## Sc2CuAgSe4 (space group Cm)
HSE06 hybrid DFT results
calculated band gap E_g: 1.9 eV

## LuTiSi (space group P4/nmm), on the lattice of LuTiGe
WC results
average DOS within approximately ±0.2 eV of the Fermi level: 0.890 states/eV per atom

## Cu₂Nb (space group P6/mmm, No. 191)
HISS+SOC results
calculated band gap E_g: 0.0 eV

## MgCN₂ (space group R3̄m, No. 166), +2% biaxial strain in the (0001) plane, other dimensions held
G0W0+BSE results
E_B of the lowest-lying direct exciton: 1.314 eV
refractive index at λ = 589 nm from the Bethe–Salpeter equation: 1.845

## PbLi₂GeS₄ (space group I4̄2m, No. 121), +2.4% uniaxial strain along [001]
GLLB-SC results
calculated min. direct gap: 3.938 eV

## NbLaO₄ (space group I4₁/a, No. 88)
HSE06 hybrid DFT results
unit-cell parameter a: 5.394 Å
unit cell dimension c: 11.63 Å
density ρ: 5.805 g/cc
average nearest-neighbor distance: 1.963 Å
mean separation ⟨d⟩ between lanthanum and its 8 closest neighbors: 2.510 Å
experiment: NbLaO4 (monoclinic, C2/c): density = 5.906 g/cm³ (powder, X-ray density, XRD unit cell)

## Rh3In4 (space group R-3m)
MACE-MPA-0 (machine-learned potential) results
lowest optical-branch frequency at the BZ center (negative for an imaginary mode): 73.12 cm^-1

## MoHfSe₂Te₂ (space group P6̄m2, No. 187)
r2SCAN+rVV10 results
remark: without LO-TO splitting
highest optical phonon frequency at Γ: 319 cm^-1